Calculated properties

Compound & Space group & System & Functional & Magnetic moment per atom [μB per atom] \\
\hline
PtCoSi & Pm & with the lattice vectors of PtPdSi & GGA-PBEsol & 0.31 \\
NaAgNi$_{2}$O$_{3}$ & P2$_{1}$2$_{1}$2$_{1}$ & - & PBE+U & 0.00 \\